Computed values

| crystal | space group | theory | result |
|---|---|---|---|
| Al5Sb3Se3 | No. 25 | DFT (PBEsol) | transverse sound velocity vt of the polycrystalline aggregate 2.146 km s⁻¹; Debye temperature from elastic constants 234.0 K |
| TiAlO3 | No. 62 | SOGGA | net magnetic moment μ 0.20 μB per atom |
| FrKAgAuTe2 | P3m1 | r2SCAN meta-GGA | enthalpy of formation -0.76 eV atom⁻¹ |
| YLuN2 | No. 164 | r2SCAN meta-GGA | absorption edge at α = 10 μm⁻¹ 1.253 eV; reflectance (589 nm) 25.87 %; RI at 589 nm 2.821; RI at 193 nm 2.449; imaginary refractive index (193 nm) 1.070 |